According to r²SCAN, Ga₄AsN₃ (space group P4̄3m) has an enthalpy of mixing ΔH_mix from the F4̄3m end members GaN and GaAs of 308.5 meV/atom.
According to r²SCAN, Ga2AsN (space group P-4m2) has an enthalpy of mixing ΔH_mix from the F4̄3m end members GaN and GaAs of 347 meV/atom.